Simulation summary

[r2SCAN on HSE06 geometries] monoclinic HfO2 (P21/c), complex formed by a C-on-O substitution and a S-on-O substitution, charge +1, spin 1/2, on the O site with 3 Hf at a mean 2.08 Å and the O site with 3 Hf at a mean 2.08 Å, about C1 symmetry, nucleus: Hf with 6 O at 2.04 to 2.23 Å and 1 C at 2.37 Å, 2.37 Å from the atom with the most spin (remark: the isotropic part lacks core polarization): isotropic ¹⁷⁷Hf hyperfine coupling a = 61.7 MHz, axial ¹⁷⁷Hf hyperfine coupling b (A∥ = a + 2b) = 7.25 MHz